First-principles data

* gas-phase dissociative ionization e⁻ + SiH2(NEtMe) → SiH2 + NEtMe⁺ (rearranged) + 2 e⁻: CCSD(T)//ωB97X-D3(BJ) (remark: not checked against measurements) reaction threshold energy from thermochemistry at 0 K 8.17 eV
* reaction WSF4(g) + e⁻ → WSF3⁺(g) + F⁻(g) + e⁻: CCSD(T)//ωB97X-D3(BJ) (remark: not checked against measurements) reaction threshold energy from thermochemistry at 0 K 10.02 eV
* MoCl4(NH2)⁻ formation by electron attachment to gas-phase MoCl5(NH2) with loss of a neutral chlorine atom: r2SCAN-D4//ωB97X-D3(BJ) (remark: not checked against measurements) reaction threshold energy from thermochemistry at 0 K -2.00 eV
* POF⁻ formation by electron attachment to gas-phase PO2F with loss of a neutral oxygen atom: B2GP-PLYP-D3(BJ)//ωB97X-D3(BJ) (remark: not checked against measurements) reaction threshold energy from thermochemistry at 0 K 3.90 eV
* gas-phase EI fragmentation NbCl5 + e⁻ → [NbCl4]⁺ + Cl + 2e⁻: B2GP-PLYP-D3(BJ)//ωB97X-D3(BJ) (remark: not checked against measurements) reaction threshold energy from thermochemistry at 0 K 10.63 eV
* gas-phase dissociative ionization e⁻ + aniline → Ph⁺ + NH2 + 2 e⁻: ωB97M-V//ωB97X-D3(BJ) reaction threshold energy from thermochemistry at 0 K 12.56 eV
* the gas-phase ion-pair formation e⁻ + Ir(Me-amd)(C2H4) → Ir(Me-amd)⁻ (rearranged) + C2H4⁺ + e⁻, Me-amd: N,N'-dimethylacetamidinato: r2SCAN-D4//ωB97X-D3(BJ) (remark: not checked against measurements; includes a large, rough spin-orbit shift) reaction threshold energy from thermochemistry at 0 K 12.03 eV
* dissociative electron ionisation of an isolated PbH molecule (products: Pb, H⁺, 2 e⁻): PBE0-D3(BJ)//ωB97X-D3(BJ) (remark: not checked against measurements; an atom's spin-orbit lowering may be too small) reaction threshold energy from thermochemistry at 0 K 15.54 eV
* gas-phase dissociative ionization e⁻ + Ti(OMe)2 → Ti(OMe) + OCH3⁺ (rearranged) + 2 e⁻: ωB97M-V//ωB97X-D3(BJ) (remark: not checked against measurements; unsure, as CCSD(T) disagrees; a ground state's spin is unsure) reaction threshold energy from thermochemistry at 0 K 12.05 eV
* the gas-phase dissociative electron attachment e⁻ + Ti(NH2)2 → Ti(NH2) + NH2⁻: ωB97M-V//ωB97X-D3(BJ) (remark: not checked against measurements) reaction threshold energy from thermochemistry at 0 K 3.36 eV
* gas-phase dissociative electron attachment e⁻ + Mg(OH)(OiPr) → Mg(OiPr)⁻ + OH: B2GP-PLYP-D3(BJ)//ωB97X-D3(BJ) (remark: not checked against measurements) reaction threshold energy from thermochemistry at 0 K 3.44 eV
* gas-phase dissociative electron attachment e⁻ + Pd(allyl)F → Pd(allyl) + F⁻: PBE0-D3(BJ)//ωB97X-D3(BJ) (remark: not checked against measurements) reaction threshold energy from thermochemistry at 0 K 1.11 eV
* reaction GeF(OH)2(g) + e⁻ → GeF(OH)⁺(g) + OH(g) + 2e⁻: CCSD(T)//ωB97X-D3(BJ) (remark: not checked against measurements) reaction threshold energy from thermochemistry at 0 K 12.63 eV
* gas-phase dissociative electron attachment e⁻ + ZrCl2(NEt2) → ZrCl2⁻ + NEt2: ωB97M-V//ωB97X-D3(BJ) (remark: not checked against measurements) reaction threshold energy from thermochemistry at 0 K 2.52 eV
* electron-impact fragmentation of WO(NH2)2 gas into the positive ion WO(NH2)⁺ and the negative ion NH2⁻: CCSD(T)//ωB97X-D3(BJ) (remark: not checked against measurements; some of this molecule's thresholds have a large triples correction; a ground state's spin is unsure) reaction threshold energy from thermochemistry at 0 K 11.57 eV
* gas-phase ion-pair formation e⁻ + InH2(OEt) → InH2⁻ + OEt⁺ (rearranged) + e⁻: r2SCAN-D4//ωB97X-D3(BJ) (remark: not checked against measurements) reaction threshold energy from thermochemistry at 0 K 8.23 eV
* gas-phase dissociative ionization e⁻ + Si(NMe2)2 → Si(NMe2)⁺ + NMe2 + 2 e⁻: PBE0-D3(BJ)//ωB97X-D3(BJ) (remark: not checked against measurements) reaction threshold energy from thermochemistry at 0 K 9.91 eV
* the gas-phase dissociative ionization e⁻ + LaCl3(SMe2) → LaCl2(SMe2) + Cl⁺ + 2 e⁻: PBE0-D3(BJ)//ωB97X-D3(BJ) (remark: not checked against measurements) reaction threshold energy from thermochemistry at 0 K 18.49 eV
* gas-phase dissociative electron attachment e⁻ + BCl(NEt2) → B(NEt2) + Cl⁻: r2SCAN-D4//ωB97X-D3(BJ) (remark: not checked against measurements) reaction threshold energy from thermochemistry at 0 K 0.57 eV
* capture of a free electron by vapor-phase GeF(OH)2 with dissociation to GeF(OH)⁻ + OH: B2GP-PLYP-D3(BJ)//ωB97X-D3(BJ) (remark: not checked against measurements) reaction threshold energy from thermochemistry at 0 K 1.62 eV
* electron-impact ion-pair formation from gas-phase Mo(CO)5(OH2) producing Mo(CO)4(OH2)⁻ and CO⁺: B2GP-PLYP-D3(BJ)//ωB97X-D3(BJ) (remark: not checked against measurements) reaction threshold energy from thermochemistry at 0 K 14.39 eV
* gas-phase ion-pair formation e⁻ + BCl(NEtMe) → BCl⁻ + NEtMe⁺ (rearranged) + e⁻: CCSD(T)//ωB97X-D3(BJ) (remark: not checked against measurements) reaction threshold energy from thermochemistry at 0 K 8.89 eV
* the gas-phase dissociative electron attachment e⁻ + PbS2 → PbS⁻ + S: ωB97M-V//ωB97X-D3(BJ) (remark: not checked against measurements) reaction threshold energy from thermochemistry at 0 K 0.69 eV
* gas-phase reaction e + ZrClBr3 → ZrBr3 + Cl⁺ + 2e: B2GP-PLYP-D3(BJ)//ωB97X-D3(BJ) (remark: not checked against measurements) reaction threshold energy from thermochemistry at 0 K 17.83 eV
* gas-phase dissociative ionization e⁻ + SnH3(vinyl) → SnH2(vinyl)⁺ + H + 2 e⁻: B2GP-PLYP-D3(BJ)//ωB97X-D3(BJ) (remark: not checked against measurements) reaction threshold energy from thermochemistry at 0 K 10.05 eV
* the gas-phase ion-pair formation e⁻ + Co(OMe)2 → Co(OMe)⁻ + OCH3⁺ (rearranged) + e⁻: r2SCAN-D4//ωB97X-D3(BJ) (remark: not checked against measurements) reaction threshold energy from thermochemistry at 0 K 10.07 eV
* gas-phase negative ion formation via e⁻ + CoClBr2 → CoBr2 + Cl⁻: r2SCAN-D4//ωB97X-D3(BJ) (remark: not checked against measurements) reaction threshold energy from thermochemistry at 0 K -0.97 eV
* gas-phase ion-pair formation e⁻ + InO(OH) → InO⁺ (as loosely held pieces) + OH⁻ + e⁻: CCSD(T)//ωB97X-D3(BJ) (remark: not checked against measurements) reaction threshold energy from thermochemistry at 0 K 10.21 eV
* gas-phase dissociative electron attachment e⁻ + AlF3(NHMe2) → AlF2(NHMe2) + F⁻: PBE0-D3(BJ)//ωB97X-D3(BJ) (remark: not checked against measurements) reaction threshold energy from thermochemistry at 0 K 3.68 eV
* the gas-phase dissociative electron attachment e⁻ + CF3CH2OCF2CHF2 → CHF2CF2OCHCF3⁻ + H, parent molecule: 1,1,2,2-tetrafluoroethyl 2,2,2-trifluoroethyl ether: PBE0-D3(BJ)//ωB97X-D3(BJ) (remark: not checked against measurements) reaction threshold energy from thermochemistry at 0 K 2.09 eV
* OsO⁻ formation by electron attachment to gas-phase OsO2 with loss of a neutral oxygen atom: PBE0-D3(BJ)//ωB97X-D3(BJ) (remark: not checked against measurements) reaction threshold energy from thermochemistry at 0 K 4.33 eV
* SbI(g) + e⁻ → Sb(g) + I⁻(g): B2GP-PLYP-D3(BJ)//ωB97X-D3(BJ) (remark: not checked against measurements) reaction threshold energy from thermochemistry at 0 K -0.82 eV